C40 MoSi$_2$ / r²SCAN / lowest optical phonon at the zone centre (negative if imaginary) 199.4 cm⁻¹
Sn$_3$S$_2$Se$_4$ (No. 146), under an applied pressure of 1.5 GPa / GLLB-SC / calculated band gap 0.97 eV
SrHfRu2Si2 (P4mm) / GGA-PBE / volume 20.6 Å³/atom
Ta2AsP (Imm2), -2% biaxial strain in the (001) plane / vdW-DF-C09 / volume 16.1 Å³/atom
ZrMoO$_5$ (No. 107), under an applied pressure of 12 GPa / rev-vdW-DF2 / calculated band gap 1.21 eV
Mg2HfGeO6 (R3) / PW91 / electron effective mass 0.45 m_e
W$_3$MoSe$_8$ (No. 25), uniaxial [010] strain of +3% / optB88-vdW / calculated smallest direct gap 1.100 eV
BaSrHf2O6 (P4/mmm), +1.6% biaxial strain in the (001) plane / MACE-MPA-0 (machine-learned potential) / energy relative to the unstrained cell 7.874 meV/atom / mean in-plane stress, positive in tension 5.247 GPa
HfTi$_3$O$_8$ (No. 115) / GW (G₀W₀@PBE) / calculated band gap 3.76 eV
Al$_4$P$_2$AsSb (No. 25) / GFN1-xTB (tight binding) / volume 22.2 Å³/atom
Ga4N2PAs (P3m1), +0.75% uniaxial strain along [0001] / DFT-LDA / density of states within about 0.2 eV of the Fermi level 0.073 states/eV per atom / energy relative to the unstrained cell 0.623 meV/atom / uniaxial stress, positive in tension 1.520 GPa
ScB$_2$N$_3$ (No. 12), constrained to the AlB$_2$N$_3$ lattice / HSE (remark: doubtful: the cells may differ in a second way, such as a distortion that only some of them made, so their differences needn't come from the stated change) / calculated smallest direct gap 2.814 eV
B2 WMo (Pm-3m), started as CsCl type / EAM (force field) / bulk modulus 295 GPa
PbGe (No. 216), constrained to the PbSn lattice / MS2 / elastic constant C44 17.93 GPa
WC$_2$ (No. 180) / GGA-PBEsol / volume 8.7 Å³/atom
RhCo$_4$Ni (No. 156), uniaxial [1$\bar{1}$00] strain of +1.5% / GGA-PBEsol / density of states within about 0.2 eV of the Fermi level 1.267 states/eV per atom / spin polarisation near the Fermi level -46.96 % / largest spin moment on one atom 1.721 μB / energy relative to the unstrained cell 2.302 meV/atom / uniaxial stress, positive in tension 4.535 GPa
LaZnSbSe (No. 129) / GGA-PBE (remark: doubtful) / density of states within about 0.2 eV of the Fermi level 0.185 states/eV per atom
WReTe$_4$ (No. 187), under an applied pressure of 1 GPa / rSCAN (remark: doubtful: the cells may be in different spin or electronic states, so their differences needn't come from the stated change) / density of states within about 0.2 eV of the Fermi level 0.297 states/eV per atom
In$_6$P$_3$As$_2$Sb (No. 115), uniaxial [110] strain of -3.6% / r²SCAN / volume 27.8 Å³/atom
LiNbSe$_3$ (No. 161) / SevenNet-0+D3(BJ) (machine-learned potential) (remark: doubtful: the cell is unstable against strain in DFT) / elastic constant C11 62.29 GPa / elastic constant C12 20.06 GPa / elastic constant C13 27.94 GPa / elastic constant C33 63.25 GPa / elastic constant C44 -15.86 GPa
SnVS2Se2, sheet / r²SCAN / density of states within about 0.2 eV of the Fermi level 0.345 states/eV per atom / spin polarisation near the Fermi level 65.55 % / largest spin moment on one atom 1.249 μB
PdPt$_5$GeSi$_5$ (No. 25) / MACE-MPA-0 (machine-learned potential) (remark: without LO-TO splitting) / highest zone-center phonon 370 cm-1
Li$_2$ScTaRh$_4$ (No. 166) / GGA-PBE / lattice constant a 4.364 Å / lattice constant c 21.30 Å / density 9.236 g/cm³ / mean distance to the nearest neighbour 2.623 Å
Al$_3$GaO$_6$ (No. 146) / GGA-PBE / lattice constant a 4.871 Å / lattice constant c 13.24 Å / density 4.515 g/cm³ / mean distance to the nearest neighbour 1.887 Å
CoAl (No. 166), uniaxial [11$\bar{2}$0] strain of +0.75% / GGA-PBEsol / magnetic moment 0.31 μB/atom
B2 TiRu, under an applied pressure of 10 GPa / GGA-PBEsol / lattice constant a 3.005 Å / density 9.116 g/cm³ / mean distance to the nearest neighbour 2.602 Å / shortest distance from Ti to its first shell of neighbours 2.602 Å / longest distance from Ti to its first shell of neighbours 2.602 Å / change in volume -3.867 % [expt.: TiRu (B2, Pm-3m) at ambient pressure: a = 3.067 Å]
MgZnO$_2$ (No. 115) / SevenNet-0 (machine-learned potential) / volume 12.4 Å³/atom
CoMnCSe (No. 31) / optB86b-vdW (remark: doubtful: it includes the strain energy of another functional's geometry) / formation energy 0.08 eV/atom
InF$_3$ (No. 167) / GGA-PBE / calculated band gap 3.97 eV [expt.: band gap 8.2 eV]
HfSSe (No. 12) / PET-OMAD-S+D3(BJ) (machine-learned potential) (remark: without LO-TO splitting) / highest zone-center phonon 307 cm-1
hcp Al, -1.6% equibiaxial strain in (0001) / GGA-PBE / lattice constant a 2.811 Å / lattice constant c 4.750 Å / density 2.756 g/cm³ / mean distance to the nearest neighbour 2.811 Å / shortest distance from Al to its first shell of neighbours 2.811 Å / longest distance from Al to its first shell of neighbours 2.877 Å [expt.: unstrained Al (fcc, Fm-3m): density 2.7 g/cm³]
In2Ga3N5 (C2), -1% uniaxial strain along [010] / GGA-PBEsol (remark: doubtful) / mean transverse strain 0.376 %